First-principles data

Formula; Space group; System; Theory; ⁶⁹Ga quadrupole coupling constant [MHz]; Local spin population from Voronoi analysis [electrons]
wurtzite GaN; P6_3mc; Sc atom occupying a Ga lattice site paired with a Mn atom occupying a Ga lattice site, charge +2, spin 1, about Cs symmetry, nucleus: Ga with 4 N at 1.92 to 2.08 Å, 3.19 Å from the atom with the most spin; PBEsol on HSE06 geometries; 33.9; 0.009